Simulation summary

hydroxylated (-111) surface of monoclinic HfO2 with 2.3 terminal and 2.3 bridging OH groups per nm², O atom (in AlClHO; bonded to H and Al, and to Hf of the surface) of the adsorbed product of the step O-AlMeCl* + H2O → O-AlCl(OH)* + CH4 (earlier: AlMe2Cl monomer binds at O-H and loses Me as CH4), θ = 0.76 nm⁻² | r²SCAN ΔSCF on r²SCAN+rVV10 geometries (remark: its lab check passed, but had no case like this; the product may have lower forms) | O 1s binding energy (referenced to the vacuum level of the adsorbate-free surface, calibrated to one measured line) 537.61 eV | ΔE_B(O 1s) relative to the substrate line 2.40 eV | initial-state contribution to the substrate-referenced oxygen 1s binding-energy shift 0.85 eV | final-state component of the O 1s CLS (referenced to the substrate line) 1.55 eV
amorphous In-Zn oxide (In:Zn = 1:2), Zn atom (with a share of the trapped electrons; neighbours O at 1.95, 2.01 and 2.07 Å; nearest metal Zn at 2.53 Å; 1.65 Å from the defect) at an O vacancy (charge 0; the missing O was bonded to 1 In and 3 Zn; nearest metals Zn at 1.5 Å, Zn at 1.7 Å, Zn at 1.8 Å, In at 2.8 Å and In at 2.9 Å) | DFT-r2SCAN (remark: not checked against measurements; a learned potential made the glass; with the core hole its sign may differ) | initial-state Zn 1s core-level binding energy shift relative to the Zn average in the defect-free film 0.72 eV | ΔE_B(Zn 1s, initial state) with respect to the same site in the defect-free cell 0.90 eV
CuI + SiHCl3 → Cu(SiCl3) + HI (silylation, gas phase) | transition-state theory with Eckart tunneling on PBE0-D3(BJ)//ωB97X-D3(BJ) (remark: not checked against measurements) | log₁₀ of the rate coefficient in cm³ molecule⁻¹ s⁻¹ at 100 °C in the high-pressure limit -22.2 | log₁₀ of the rate coefficient in cm³ molecule⁻¹ s⁻¹ at 200 °C in the high-pressure limit -20.0 | log₁₀ of the rate coefficient in cm³ molecule⁻¹ s⁻¹ at 300 °C in the high-pressure limit -18.7 | log₁₀ of the rate coefficient in cm³ molecule⁻¹ s⁻¹ at 400 °C in the high-pressure limit -17.9
gas-phase proton-transfer reaction Ti(CH3O)2Cl2 + CH3OH → Ti(CH3O)3Cl + HCl | PBE0-D3(BJ)//ωB97X-D3(BJ) (remark: the same calculation in ωB97M-V missed its lab check on activation energies; the saddle lies below the separated products) | enthalpic barrier at 298 K from infinitely separated reactants along the singlet reaction path 3.9 kJ mol⁻¹
polar Pca2₁ Hf0.5Zr0.5O2 containing Be on 3.12% of cation sites together with compensating O-site vacancies on 1.56% of O sites, ε = +2% (biaxial), (001) film, Zr16Hf15BeO63 SQS supercell, uniform P reversal, oxygen moving across the cation planes via a Pbcm structure | r²SCAN+rVV10 (remark: this method missed its lab check; real films switch at far lower fields) | intrinsic coercive field from the maximum slope of the switching path, forward 14.3 MV/cm | backward intrinsic coercive field (maximum-slope estimate from the switching path) 14.0 MV/cm
a single Ag adatom at an A step (with a square microfacet) of Pt(111) | DFT-PBEsol | step-foot site energy referenced to the terrace -0.708 eV
beta-Si3N4 (P6_3/m), defect pair of a nitrogen-site vacancy and a substitutional oxygen impurity at the nitrogen site, on N bonded to 3 Si at 1.73 Å on average and N bonded to 3 Si at 1.74 Å on average, magnetization 0 μB per cell at charge 0 and 1 μB per cell at charge -1, not the lowest-energy form at charge 0 | DD-r²SCAN (remark: such values missed their lab check) | vertical emission energy for recombination of a conduction band electron with the defect in charge state 0 1.89 eV | vertical photoionisation energy for electron release from charge state -1 4.21 eV | classical (Franck-Condon) emission energy for radiative hole capture at charge -1 2.74 eV | vertical excitation energy from the VBM to the defect level, initial charge state 0 5.06 eV
amorphous In-Ga-Zn-O (In:Ga:Zn = 3:2:1), O atom (of a hydroxyl; neighbours Zn at 1.93 Å (which has 4 O), Zn at 1.94 Å (4 O); H at 0.983 Å; 0.98 Å from the defect) at interstitial H (charge +1; as a hydroxyl; nearest metals Zn at 2.4 Å, Ga at 2.5 Å, Zn at 2.5 Å, In at 2.9 Å and In at 3.1 Å) | r²SCAN with half a core hole (remark: such values missed their lab check; a learned potential made the glass) | shift in the O K-edge absorption threshold with respect to the same atom without the defect 1.52 eV | O K-edge NEXAFS centroid shift referenced to the same atom without the defect 1.26 eV